| crystal | symmetry | case | method | remark | smallest-magnitude principal value of the ¹⁷O hyperfine tensor [MHz] | principal component of A(¹⁷O) with the second-largest magnitude [MHz] | principal component of A(¹⁷O) with the largest absolute value [MHz] | A_iso^core(¹⁷O) [MHz] |
|---|---|---|---|---|---|---|---|---|
| polar orthorhombic HfO2 | Pca21 | In on the Hf site, charge 0, spin 1/2, about C1 symmetry, nucleus: O with 1 In at 2.07 Å and 2 Hf at 2.08 to 2.14 Å, 2.91 Å from the atom with the most spin | HSE | a lower, rearranged state exists; the electron may be partly the host's own | 0.75 | 0.81 | -14.2 | 4.13 |